DFT results

compound	case	functional	remark	indium 3d core-level binding energy minus its mean value in the film without defects [eV]
amorphous InGaZnO4 of low density (5.53 g/cm³)	In atom (neighbours O at 2.08, 2.12, 2.15, 2.22 and 2.31 Å; H at 1.91 Å; nearest metal Zn at 3.12 Å; 1.91 Å from the defect) at an O vacancy holding two H (charge +2; as one H on metal and a hydroxyl; the missing O was bonded to 4 In; nearest metals In at 2.3 Å, In at 2.3 Å, In at 2.3 Å, In at 2.6 Å and Ga at 3.6 Å)	r2SCAN ΔSCF	not checked against measurements; a learned potential made the glass; without the cell's charged background, about 0.2 eV higher per unit of positive charge	0.23